formula & symmetry & case & method & minimum optical phonon frequency ω_min at the Γ point (imaginary modes negative) [cm-1] \\
\hline
Rb₄OBrI & I4mm & - & GGA-PBEsol & 23.69 \\
In₄GaAs₃Sb₂ & R3m & (112̄0)-plane biaxial strain: +1.5% & PET-OMAD-S (machine-learned potential) & 27.15 \\
Hf₂TiVN₂ & Pm & - & SevenNet-l3i5 (machine-learned potential) & 84.95 \\
Al₂At₃ & I4₁/amd & - & r²SCAN & -78.35 \\